Simulation summary

Within DFT-PBEsol, InAgO in Cmme is found to have a density ρ of 7.364 g/cm³, a mean nearest-neighbour (NN) spacing of 2.151 Å, an a-axis lattice constant of 6.763 Å, a lattice constant b of 8.676 Å, a c of 3.669 Å and an average nearest-neighbor distance at the 2-coordinate Ag site of 2.103 Å.
YScSi2O7 in C2/m (C2 order with 67% unlike pairs) was studied in DFT-PBE, where its density ρ equals 3.648 g/cm³, its mean nearest-neighbour (NN) spacing equals 1.740 Å, its a-axis lattice constant equals 10.44 Å, its lattice constant b equals 8.765 Å, its c equals 6.756 Å and its conventional-cell β equals 117.2 °.
Within PBE+D3(BJ), SbTaH<sub>8</sub> in Pmmm is found to have a density ρ of 5.731 g/cm³, a mean nearest-neighbour (NN) spacing of 1.694 Å, an a-axis lattice constant of 3.007 Å, a lattice constant b of 4.949 Å, a c of 6.052 Å and an average distance from the H site to its first coordination shell of 1.631 Å.
Within DFT-PBEsol, VNiSi in F-43m is found to have a density ρ of 5.708 g/cm³, a mean nearest-neighbour (NN) spacing of 2.352 Å, an a-axis lattice constant of 5.432 Å and an average nearest-neighbor distance at the 8-coordinate Ni site of 2.352 Å.